crystal	space group	system	functional	remark	calculated band gap [eV]
Ba2SeH2	P-3m1	(10-11)-oriented surface, film thickness 6.9 Å	HISS	-	3.12
NbPt2	Immm	(110) surface, 4.6 Å film	r²SCAN	-	0.00
HfTi2S3Se3	Cm	-	r2SCAN+D3(BJ)	doubtful: the gap is so narrow that the bands may be crossed or inverted	0.13
Cu2AgLa8	C2/m	(110)-oriented surface, film thickness 14.9 Å	N12	-	0.00
BaIrAl2In2	Pmc21	-	HSE	-	0.00
PbCdI4	C2/m	sheet, 2 layers	HSE06+D3	-	3.03
ThS2 (thorium(IV) sulfide)	Fm-3m	-	HSE	-	3.33
Zr3As2	-	(001)-oriented film, approximately 10 Å thick, with Ta on the outermost Zr sites	GGA-PBEsol	-	0.00
SnPbSi6C4Ge4	Amm2	-	r²SCAN	-	0.00
GaIn2Rh2La3	Amm2	-	HSE	-	0.00
Y2C (diyttrium carbide)	-	(10-11)-oriented film, approximately 9 Å thick, with Sc on the outermost Y sites	HSE	-	0.00
MgRuO4	P2/c	(001) surface, 12.6 Å film	AM05	-	0.00